Crystal  Case  Functional  Remark  Result
IrF adsorbed on Ir(111) precovered with 3.9 N per nm²  1.03 nm² cell  rev-vdW-DF2  this method missed its lab check on clean surfaces  formation energy, ΔE_form, using solid Ir, HF gas and H2 gas as references 1.35 eV; ΔE_ads relative to the clean surface (positive = weaker adsorption) 0.65 eV
interstitial O near the interface of Hf0.5Zr0.5O2/SiO2 on Si(001)  1.9 Å into the amorphous Hf0.5Zr0.5O2 from interface 3, the second interface of SiO2 with Hf0.5Zr0.5O2, bonded to 1 Hf + 1 O + 1 Zr at charge 0, bonded to 1 Hf + 1 Zr at charge -2, Fermi level at the VBM of Si, against O2 molecules  HSE06  one site in one model; includes a wider rearrangement of the stack; the defect moves or rebonds away from this site; not converged with the cell's size; its depth differs with its charge; not checked against measurements  formation energy of the defect with charge q = -2 -2.48 eV